DFT results

Q: What does CCSD(T)//ωB97X-D3(BJ) give for gaseous BMe2 (name: dimethylboron)?
A: The adiabatic ionization energy is 6.07 eV.

Task: estimate the B2GP-PLYP-D3(BJ)//ωB97X-D3(BJ) result for gaseous Mn(CO)4 (name: tetracarbonylmanganese) (remark: this method's mean absolute error is over its lab check's limit; a ground state's spin is unsure; spin-contaminated).
Answer: adiabatic ionization energy 7.74 eV

Q: What does r2SCAN-D4//ωB97X-D3(BJ) give for gaseous c-C4F6 (name: hexafluorocyclobutene)?
A: The adiabatic ionization energy is 10.71 eV.

Task: estimate the ωB97M-V//ωB97X-D3(BJ) result for gaseous ZrCl2(OAc) (name: (acetato)dichlorozirconium) (remark: not checked against measurements).
Answer: adiabatic ionization energy 6.76 eV